At the r2SCAN level, the (010) surface of Ca2CrNbO6 in P21/c (5.5 Å film) (remark: not the ground state) shows a calculated energy band gap of 1.5 eV.

At the PBEsol level, GaNiPtSc in P63mc shows a formation energy from the elements of -0.8 eV/atom.

At the PBEsol+DMFT level, BaFeP2W in I-4m2 shows a calculated energy band gap of 0.0 eV.

According to r2SCAN+D3(BJ), a neutral O vacancy (Vac_O) (4-fold site) in CdO3V in Pnma (supercell of 40 atoms) has a calculated largest spacing between adjacent energy levels near the Fermi level of 0.864 eV and a calculated HOMO-LUMO gap of 0.864 eV.

At the HSE06 level, the (0 0 1) surface plane of In2LaRh in Cmcm (d_slab = 4.0 Å) (remark: doubtful) shows a D(E) averaged from about 0.2 eV below to about 0.2 eV above E_F of 1.162 states/eV per atom.

According to HSE06, the (1 0 0) surface plane of AuInSr in Pnma (d_slab = 3.8 Å) has a calculated energy band gap of 0.0 eV.

According to PBEsol+DMFT, the (110) surface of WMnFeAl in F-43m (8.2 Å film) has a largest persistent d-electron local moment in the paramagnet of 2.088 Bohr magnetons and a maximum instantaneous local moment of a d shell of 2.709 Bohr magnetons.

According to HSE06, the (10-11) surface plane of Mn2Te3 in P63/mcm (d_slab = 6.1 Å) has a largest atomic spin magnetic moment of 4.219 Bohr magnetons.

According to rVV10, a 2D form of Ge2S2Se8Sn3 in Cm (1 ML) (remark: doubtful) has an E_vac − E_VBM of 6.0 eV.

At the HSE06 level, a neutral Sr vacancy (VSr) in B2Ir2Sr in Fddd (30-site supercell, all Δμ = 0 relative to the elemental phases) (remark: doubtful: it includes the strain energy of another functional's geometry) shows a formation energy E_f of 3.6 eV.

According to PBEsol, the (11-20) surface plane of AlN2SiTi4 in P-6m2 (d_slab = 5.9 Å) has a D(E) averaged from about 0.2 eV below to about 0.2 eV above E_F of 0.624 states/eV per atom.

According to PBEsol, PdPtSe2Te2 in Pc has a lowest zone-center optical phonon frequency (negative if imaginary) of 53.71 cm^-1.

According to PBEsol, a P dopant on an O site (PO) in lithia (Li2O) in P42/mnm (1/8 substitution) (remark: doubtful: the moment doesn't fit the electron count, so bands are partly filled on this k-mesh) has a total spin moment per cell of 0.607 Bohr magnetons and a largest atomic spin magnetic moment of 0.194 Bohr magnetons.

At the r2SCAN level, a neutral Pd vacancy (site 3 of 5) in ZrTiPd14 in P4/mmm (32-atom cell) shows a mean radial displacement of the defect's first coordination shell (positive outward) of -0.022 Å and a maximum host-atom displacement Δr_max of 0.025 Å.

According to HSE06, Hg2MgSe5Zn2 in I-4m2 has a lattice constant a of 4.193 Å and a c-axis length of 29.80 Å.

At the r2SCAN+SOC level, a Ga dopant on a Si site (GaSi) (site 1 of 2) in C4HfSi2W in P3m1 (1/8 substitution) shows a D(E) averaged from about 0.4 eV below to about 0.4 eV above E_F of 0.314 states/eV per atom.

At the r2SCAN level, the (0 0 1) surface plane of CuSiZr in Pnma (d_slab = 3.6 Å) shows an electron work function of 3.4 eV.

At the PBEsol level, Co4GeMn2Si in P4/mmm shows a D(E) averaged from about 0.4 eV below to about 0.4 eV above E_F of 0.396 states/eV per atom, a DOS spin polarization near E_F of 57.92 %, a largest atomic spin magnetic moment of 3.048 Bohr magnetons, a MCA energy (positive for easy-axis anisotropy) of 0.002 meV atom⁻¹, a magnetocrystalline anisotropy energy per unit volume (positive values favor an easy axis) of 0.027 MJ/m³ and a M_orb for the most magnetic atomic species of 0.015 Bohr magnetons.

According to rev-vdW-DF2, Ni2Te3Ti in P21/m has a formation energy from the elements of -0.5 eV/atom.

According to PBEsol, the (1 0 0) surface plane of NbNiSi in P4/nmm (d_slab = 5.3 Å) has a calculated energy band gap of 0.0 eV.

At the PBEsol level, Ti4Ru8Sn3Ge in Pm-3m shows a formation energy from the elements of -0.6 eV/atom.

According to PBEsol, Al substituting for Fe in FeCo3PtNi3 in R-3m (1 in 4) has a D(E) averaged from about 0.4 eV below to about 0.4 eV above E_F of 1.129 states/eV per atom, a DOS spin polarization near E_F of -52.37 %, a total spin moment per cell of 34.51 Bohr magnetons and a largest atomic spin magnetic moment of 2.815 Bohr magnetons.

According to PBEsol, the (10-10) surface plane of RhS2Te in R-3m (d_slab = 10.2 Å) has a D(E) averaged from about 0.2 eV below to about 0.2 eV above E_F of 0.384 states/eV per atom.

According to PBEsol, the (0001) surface plane of Au3Mn in P63/mmc (d_slab = 9.4 Å) (remark: not the ground state) has a largest atomic spin magnetic moment of 4.212 Bohr magnetons.